DFT results

AlInPt₄Sb₂Ti₄ (space group I4̄) / revTPSS (remark: doubtful: it includes the strain energy of another functional's geometry) / energy of mixing from Ti2Pt2InSb and Ti2Pt2AlSb in the I-42d structure -1.416 meV/atom